Calculated properties

- interstitial H near the interface of HfO2 on Ga-terminated GaAs(001), 0.7 Å into the amorphous HfO2 from interface 2, the lower cation-terminated (001) face of GaAs against HfO2, bonded to 1 O at charge +1, bonded to 1 O at charge -1: TASK (remark: one site in one model; one charge is only metastable; the H stays a proton, with its electrons on the stack's own atoms; the same calculation in HSE06 missed its lab check) +1/0 trap level above the GaAs valence band edge 1.97 eV
- As vacancy with added H near the interface of Al₂O₃ on GaAs(001) terminated by Ga, depth 1.7 Å in GaAs from interface 1, upper cation-terminated GaAs(001)/Al₂O₃ interface: TASK (remark: one site in one model; a metastable level in HSE06; includes a wider rearrangement of the stack; its depth differs with its charge; the same calculation in HSE06 missed its lab check) -1/-2 trap level above the GaAs valence band edge 0.45 eV